formula  space group  system  theory  result
PtPdTe2Se2  Pm  -1.2% uniaxial strain along [010]  GGA-PBEsol  density of states within about 0.2 eV of the Fermi level 0.427 states/eV per atom; energy relative to the unstrained cell 0.982 meV/atom; uniaxial stress, positive in tension -1.234 GPa
FePtPdNi  Pmmm  -  GGA-PBE  density of states within about 0.2 eV of the Fermi level 0.876 states/eV per atom; spin polarisation near the Fermi level -56.41 %; shear modulus (Hill average) 81.50 GPa; Young's modulus (Hill average) 214.3 GPa; largest spin moment on one atom 3.185 μB
CoNiSi$_{4}$  R$\bar{3}$m  +3% uniaxial deformation along [0001]  GGA-PBE  density of states within about 0.2 eV of the Fermi level 0.204 states/eV per atom; energy relative to the unstrained cell 8.956 meV/atom; uniaxial stress, positive in tension 7.013 GPa
hafnium monosilicide  Cmmm  -  LDA  density of states within about 0.2 eV of the Fermi level 0.380 states/eV per atom
hexagonal close-packed zinc  -  +2.25% (11$\bar{2}$0) biaxial strain, out-of-plane dimension fixed  GGA-PBEsol  density of states within about 0.2 eV of the Fermi level 0.199 states/eV per atom; mean Fermi velocity 13.69 10⁵ m/s; energy relative to the unstrained cell 7.758 meV/atom; mean in-plane stress, positive in tension 4.354 GPa
Ag$_{2}$PdSn  F$\bar{4}$3m  -  GGA-PBEsol  density of states within about 0.2 eV of the Fermi level 0.332 states/eV per atom; mean Fermi velocity 10.08 10⁵ m/s
Pt2Pd3RuSi3  Pm  -  r²SCAN  density of states within about 0.2 eV of the Fermi level 0.386 states/eV per atom
MoGaAs  I4mm  -  r²SCAN  density of states within about 0.2 eV of the Fermi level 0.165 states/eV per atom; mean Fermi velocity 3.689 10⁵ m/s
β-titanium  -  -  r²SCAN  density of states within about 0.2 eV of the Fermi level 2.215 states/eV per atom; mean Fermi velocity 3.040 10⁵ m/s
ZrSe3  P21/m  -  LDA  density of states within about 0.2 eV of the Fermi level 0.188 states/eV per atom
NiAgCu$_{2}$  Pmm2  -  GGA-PBEsol  density of states within about 0.2 eV of the Fermi level 0.536 states/eV per atom; mean Fermi velocity 4.774 10⁵ m/s
GaB$_{2}$N$_{2}$Sb  P3m1  -  WC  density of states within about 0.2 eV of the Fermi level 0.158 states/eV per atom